Computed values

crystal	space group	functional	result
ZnMoF6	I4/mmm, tetragonal	LDA	near-Fermi-level density of states (DOS, window half-width ≈ 0.4 eV) 0.514 states/eV per atom; spin polarisation in the vicinity of the Fermi level 99.88 %; maximum local spin moment 1.623 μB
Ta3VRh2	Fmm2, orthorhombic	HISS	average volume per atom 16 Å³/atom
La6InGa2	P-62m, hexagonal	PET-OMat-S (machine-learned potential)	minimum optical phonon frequency ω_min at the Γ point (imaginary modes negative) 45.21 cm-1
TiMnRhGe	F-43m	PET-OMat-S+D3(BJ) (machine-learned potential)	minimum optical phonon frequency ω_min at the Γ point (imaginary modes negative) 223.0 cm-1